Pd13Pt2Au18 [P1] (close pair) was studied in HSE (remark: doubtful: it includes the strain energy of another functional's geometry), where its E_int of the pair (< 0 for attraction) equals 0.031 eV.

Within HSE, Ti9Ta2Pd16 [Cm] (near configuration) (remark: doubtful: it includes the strain energy of another functional's geometry) is found to have an E_int of the pair (< 0 for attraction) of -0.553 eV.

Ta2Mo2SSe6I [Cm] (middle pair) was studied in rVV10, where its E_int of the pair (< 0 for attraction) equals 0.090 eV.

Within r²SCAN, Ag8Al7Sn [C2/m] (near configuration) (remark: doubtful) is found to have an E_int of the pair (< 0 for attraction) of 0.041 eV.